Calculated properties

SCAN run on HfTiGe2Si2 in F222 finished: mean density of states in a window of roughly ±0.4 eV centred on EF = 0.314 states/eV per atom
DFT (PBE) run on Pd2Al in Pnma, (010) surface, 6.2 Å film finished: mean nearest-neighbor separation = 2.537 Å, slab thickness d between the centres of the outermost atoms = 4.077 Å, separation of the closest pair of atoms = 2.507 Å
RPBE+D3 run on Sn2SiGeSe8, free-standing 2D crystal finished: E_vac − E_VBM = 5.48 eV
DFT (PBEsol) run on SnGe3SSe3 in R3m, neutral v(Sn), 32-atom host supercell, chemical potentials taken from the elemental phases (remark: doubtful: it includes the strain energy of another functional's geometry) finished: energy of formation = 1.20 eV
MS2 run on TiSi2-type TiGe2 (100) surface, slab thickness = 7.5 Å finished: mean density of states in a window of roughly ±0.2 eV centred on EF = 0.770 states/eV per atom
optB88-vdW run on GeGaSbTe4 in R3m, free-standing 2D crystal, number of layers: 1 (remark: doubtful: it includes the strain energy of another functional's geometry) finished: ΔHf = -0.07 eV per atom
DFT (PBEsol) run on Mo6SbS8 in R-3, Cl(S) (next to 4 Mo), 6.25% Cl substitution finished: lattice parameter along the a axis = 9.124 Å, unit-cell parameter c = 11.12 Å, mean dopant–neighbour distance over the 4 closest atoms = 2.521 Å, per-atom volume change ΔV/V0 = 1.324 %
DFT-LDA run on NbS2 in P6_3/mmc, free-standing 2D crystal, number of layers: 1 finished: electron work function = 6.31 eV
DFT (PBE) run on LiCl in P63mc, (10-10) surface, 10.2 Å film finished: electron affinity χ = 1.72 eV
DFT (PBEsol) run on Sr2CuO3 (001) surface in Immm, slab thickness = 6.3 Å finished: electron work function = 2.11 eV
HSE06 hybrid DFT run on InGaAsBi in R3m finished: calculated HOMO-LUMO gap = 0.000 eV
DFT (PBE) run on TiCrAlC (10-10) surface in P-3m1, slab thickness = 5.1 Å (remark: doubtful) finished: surface formation energy = 2.54 J m⁻²
PBE+D3(BJ) run on Bi4AsTe4Cl in C2/m, free-standing 2D crystal, number of layers: 1 finished: electron affinity χ = 4.61 eV
r²SCAN+SOC run on LaAg2 (110) surface in Imma, slab thickness = 8.0 Å finished: mean density of states in a window of roughly ±0.2 eV centred on EF = 0.836 states/eV per atom
DFT (PBEsol) run on Hf3ZrN4 in Pm-3m, neutral v(Hf), supercell size: 32 atoms finished: mean density of states in a window of roughly ±0.4 eV centred on EF = 0.291 states/eV per atom
r2SCAN meta-GGA run on TaSiAs in P4/nmm, (100) surface, 5.2 Å film finished: calculated bandgap energy = 0.00 eV
vdW-DF-cx run on Li4SrN2 (110) surface in I4_1/amd, slab thickness = 4.0 Å finished: electron work function = 2.97 eV
PBE+D3(BJ) run on IrPtO4 in P-3m1, under -1.6% of biaxial strain in the (0001) plane finished: mean density of states in a window of roughly ±0.4 eV centred on EF = 0.382 states/eV per atom
SCAN run on matlockite-type PbFBr, I(Br), site fraction 1/8 (remark: doubtful: it includes the strain energy of another functional's geometry) finished: substitution energy = 0.69 eV
DFT (PBE) run on Cs2AgSbCl6 in I4/mmm, Te substituting for Cl, 1 in 18 finished: calculated width of the largest electronic gap close to EF = 0.901 eV, calculated HOMO-LUMO gap = 0.000 eV
PET-MAD-S 1.6+D3(BJ) (machine-learned potential) run on PbTiCl6 in R3 finished: elastic constant C44 = 6.01 GPa, Poisson's ratio (Voigt–Reuss–Hill average) = 0.335
rev-vdW-DF2 run on LiSbO2 in P4mm, sheet, 1 layer finished: calculated bandgap energy = 1.63 eV
DFT-LDA run on hcp Pb in P63/mmc, (0001) surface, 17.5 Å film finished: electron work function = 4.06 eV; vs expt.: Pb (Fm-3m): work function = 4.18 eV
DFT (PBEsol) run on corundum-type Ga2O3 (0001) surface, slab thickness = 6.7 Å finished: electron affinity χ = 4.09 eV; vs expt.: Ga2O3 (C2/m): electron affinity = 4 eV (approximate)